Simulation summary

tetragonal LaFe₂Ge₂ (I4/mmm, tetragonal), uniaxially strained by +1.6% along [100] by HSEsol (remark: without LO-TO splitting) → highest phonon wavenumber at q = 0 (without LO–TO splitting) 346 cm^-1
monoclinic ordered In₀.₅Ga₀.₂₅Al₀.₂₅As₀.₇₅P₀.₂₅ (Cm, monoclinic), ε_biax = +2% in the (001) plane by r2SCAN meta-GGA (remark: without LO-TO splitting) → highest phonon wavenumber at q = 0 (without LO–TO splitting) 341 cm^-1
trigonal Mg₃Hg₂ZnS₆ (P3m1, trigonal) by PET-OMAD-S (machine-learned potential) (remark: without LO-TO splitting) → highest phonon wavenumber at q = 0 (without LO–TO splitting) 389 cm^-1
Co2C (Pnnm) by DFT (PBEsol) (remark: without LO-TO splitting) → highest phonon wavenumber at q = 0 (without LO–TO splitting) 710 cm^-1